Calculated properties

SrCaTi2O6 in I-42m, (100) surface, 10.8 Å film | r2SCAN | theoretical direct band gap 2.980 eV
BiAt in C2/m, Sb_Bi center (3-fold site), 1/12 substitution | SG4 | theoretical largest gap near E_F 0.295 eV | theoretical E_gap (HOMO-LUMO) 0.295 eV